Computed values

Formula & Method & Remark & Shortest Ta–N bond length between adsorbate and surface [angstrom] & Shortest adsorbate-surface Ta-Ta bond length [angstrom] & Shortest Cl–Ta bond length between adsorbate and surface [angstrom] & Shortest N–Ta bond length between adsorbate and surface [angstrom] & Ta–C bond length in the adsorbate [angstrom] & max. C-H bond length (adsorbate) [angstrom] \\
\hline
Ta(CH$_3$)(NH)Cl$_2$ adsorbed on the N termination of epsilon-TaN(10$\bar{1}$1) & rev-vdW-DF2 & some starts fell apart, so it may be short-lived & 2.26 & 2.92 & 2.47 & 2.10 & 2.16 & 1.11 \\